First-principles data

| formula | space group | theory | total magnetic moment per atom [μB per atom] |
|---|---|---|---|
| Zr3SeS | P4/nmm | r2SCAN+D4 | 0.00 |
| SnLa31O32Se8S16 | Pmm2, #25 | DFT-r2SCAN | 0.00 |
| CsNi3Ge4 | R-3m | DFT-PBEsol | 0.00 |
| WAl2 | Immm | DFT-r2SCAN | 0.00 |
| WTaS | P4/nmm, #129 | DFT-r2SCAN | 0.00 |
| Hf3Cd2O8 | C2/m, #12 | DFT-r2SCAN | 0.00 |
| scheelite-type yttrium orthovanadate | - | DFT-PBEsol | 0.00 |
| TiHf6ScN10 | P-1, #2 | DFT-r2SCAN | 0.00 |